{"formula": "HfZr3CN3", "sg": "P3m1, no. 156", "case": "N-site O (ON) (next to 1 C, 3 Hf, 1 N and 3 Zr), dopant: O, 8.33%", "xc": "r2SCAN meta-GGA", "cell length a [Å]": 3.195, "c-axis length [Å]": 11.04, "average of the 8 shortest interatomic distances from the doping site [Å]": 2.449, "relative change in volume per atom [%]": 0.099}
{"formula": "W3MoS4Se4", "sg": "Pm, no. 6", "case": "S-site Cl (ClS) (site 1 of 4), 1 out of 8", "xc": "r²SCAN+D3(BJ)", "cell length a [Å]": 5.599, "lattice constant b [Å]": 3.232, "c-axis length [Å]": 12.73, "average of the 3 shortest interatomic distances from the doping site [Å]": 2.520, "relative change in volume per atom [%]": -0.104}
{"formula": "Hf6C5", "sg": "C2/m, no. 12", "case": "C-site P (PC) (site 3 of 3), 1 out of 15", "xc": "r2SCAN meta-GGA", "cell length a [Å]": 5.747, "lattice constant b [Å]": 9.894, "c-axis length [Å]": 5.716, "average of the 6 shortest interatomic distances from the doping site [Å]": 2.451, "relative change in volume per atom [%]": 2.440}
{"formula": "Cd5SSe2Te2", "sg": "R3m, no. 160", "case": "Te-site Sb (SbTe) (site 1 of 2), dopant: Sb, 16.7%", "xc": "GGA-PBE", "cell length a [Å]": 4.442, "c-axis length [Å]": 55.12, "average of the 4 shortest interatomic distances from the doping site [Å]": 2.775, "relative change in volume per atom [%]": -0.300}
{"formula": "Zr2CSn MAX phase", "sg": "P6_3/mmc, no. 194", "case": "C-site Cl (ClC), 1 out of 8", "xc": "r2SCAN meta-GGA", "cell length a [Å]": 3.391, "c-axis length [Å]": 14.76, "average of the 6 shortest interatomic distances from the doping site [Å]": 2.509, "relative change in volume per atom [%]": 1.601}
{"formula": "Cu4CdZnSn2S8", "sg": "P-42m, no. 111", "case": "Sn-site Sb (SbSn) (site 2 of 2), 1 out of 4", "xc": "GGA-PBEsol", "cell length a [Å]": 5.476, "c-axis length [Å]": 10.82, "average of the 4 shortest interatomic distances from the doping site [Å]": 2.536, "relative change in volume per atom [%]": 0.649}
{"formula": "Pb2HfTiO6", "sg": "P4mm, no. 99", "case": "Pb-site Al (AlPb), 1 out of 8", "xc": "GGA-PBE", "cell length a [Å]": 5.700, "c-axis length [Å]": 4.329, "average of the 4 shortest interatomic distances from the doping site [Å]": 1.827, "relative change in volume per atom [%]": 0.208}
{"formula": "TiNF", "sg": "I4_1md, no. 109", "xc": "GGA-PBEsol", "cell length a [Å]": 3.853, "c-axis length [Å]": 9.899}